Simulation summary

PdCuZnAl (space group F-43m), (110) surface, 4.2 Å film | BEEF-vdW | calculated Eg: 0.0 eV
Zr₅Al₃ (space group No. 140), (101) facet, 4.8 Å film | HSE06 | calculated Eg: 0.0 eV
SrAgCrTe₃ (space group No. 11), (010) facet, 8.4 Å film | HSEsol | calculated Eg: 0.5 eV
BiGa₂AlN₄ (space group No. 40) | HSE06 | calculated Eg: 0.9 eV
Ta3V3Si2 (space group R32) | HSE06 | calculated Eg: 0.0 eV
Mg4IrRhGe2 (space group P-6m2), (11-20) surface, 10.7 Å film | HSE06 | calculated Eg: 0.0 eV
SiS (space group No. 36) | rVV10 (remark: doubtful: the gap is so narrow that the bands may be crossed or inverted) | calculated Eg: 0.1 eV
AlGa₃Te₃Se (space group No. 8) | r2SCAN+D3(BJ) | calculated Eg: 0.8 eV
Ni₃AgSn₂Sb (space group No. 8), (010) facet, 8.2 Å film | HSE06 | calculated Eg: 0.0 eV
Ta₃MoAs₃P (space group No. 8), (010) facet, 8.4 Å film | HSE06 | calculated Eg: 0.0 eV
VMoSi, slab model of the (10-10) surface, about 12 Å thick (on the ordered crystal's own axes), with Zr for the outermost V | HSE12 | calculated Eg: 0.0 eV
SrBeSbH (space group No. 156) | HSE06 | calculated Eg: 2.0 eV
AgCuAl₃ (space group No. 107), (110) facet, 11.9 Å film | HSE06 | calculated Eg: 0.0 eV
Ta2TiW3Mo10 (space group Pmmm) | rev-vdW-DF2 | calculated Eg: 0.0 eV
AcHO₂ (space group No. 11), (100) facet, 13.0 Å film | HSEsol | calculated Eg: 4.2 eV
CsScCdCl₆ (space group No. 149) | HSE06 | calculated Eg: 5.2 eV
Hf₂Ti₄In₂C (space group No. 139) | PBEsol | calculated Eg: 0.0 eV
Y₆Rh₅Pd (space group No. 65), (010) facet, 14.4 Å film | HSE06 | calculated Eg: 0.0 eV
Li₂MgZrS₄ (space group No. 10) | GW (G0W0@HSE06) | calculated Eg: 2.4 eV
CsScS₂ (space group No. 194), (11-20) facet, 9.6 Å film | HISS | calculated Eg: 3.2 eV
Sc2S3 (space group P-3m1) | GW (G0W0@r2SCAN) | calculated Eg: 3.1 eV [experiment: Sc2S3 (Fddd): band gap 2.8 eV]
IrSi (space group No. 14), (010) facet, 11.4 Å film | HISS | calculated Eg: 0.0 eV
AuSn₂Sb (space group No. 166), (11-20) facet, 6.3 Å film | LDA | calculated Eg: 0.0 eV
Ti₄Fe₅Ga (space group No. 123) | HSE06 | calculated Eg: 0.0 eV
CoPt₂Ni₉ (space group No. 164) | HSE06 | calculated Eg: 0.0 eV
Au₂Ag₇Ga₂ (space group No. 12), (010) facet, 12.0 Å film | HSEsol | calculated Eg: 0.0 eV
CdSn4Te5 (space group I4), (100) surface, 9.8 Å film | HSE06 | calculated Eg: 0.4 eV
Ru₃Ga₂Al (space group No. 65) | PBEsol | calculated Eg: 0.0 eV
Mo₃VSe₇Te (space group No. 8) | r2SCAN+D3(BJ) | calculated Eg: 0.0 eV
LaSb₂ (space group No. 129), (100) facet, 4.5 Å film | PBEsol | calculated Eg: 0.0 eV [experiment: bulk LaSb2 (Cmce): band gap 0 eV (a metal, no gap)]
FePSe (space group P21/c), (001) surface, 7.9 Å film | HSE06 | calculated Eg: 0.0 eV
In₃AlN₄ (space group No. 166), (11-20) facet, 6.4 Å film | r2SCAN | calculated Eg: 0.0 eV